Ge$_{3}$Si [P-4m2], at 4 GPa; DFT (PBEsol); calculated lowest direct band-gap energy E$_{dir}$: 0.520 eV
InGaO$_{3}$ II, [11-20] axis strained by -2.25%, remaining dimensions unchanged; HSE06 hybrid DFT; calculated lowest direct band-gap energy E$_{dir}$: 3.724 eV [experiment: unstrained InGaO3 (β-Ga2O3 type, C2/m): band gap = 3.3 eV (approximate)]